Within r²SCAN, heavily Cd-doped 4H-SiC (P6_3mc) with 6.25% substitution on the Si sublattice (3.0×10²¹ cm⁻³) (periodic array of neutral dopants, site beside 4 C (hexagonal), at the undoped r2SCAN lattice, site symmetry 3m, no spin-orbit coupling) (remark: not checked against measurements; another form is close in energy, and other methods may prefer it; the valence band edge is ill-defined) is found to have a calculated mean energy of the lowest majority-spin impurity band in the gap (above the valence band edge) of 0.24 eV, a calculated bottom of the lowest majority-spin impurity band in the gap (above the valence band edge) of -0.03 eV, a calculated top of the lowest majority-spin impurity band in the gap (above the valence band edge) of 0.89 eV, a filling of the lowest majority-spin impurity band in the gap of 82 %, a share on Cd of the lowest majority-spin impurity band in the gap of 20 % and a share on Cd's neighbors of the lowest majority-spin impurity band in the gap of 45 %.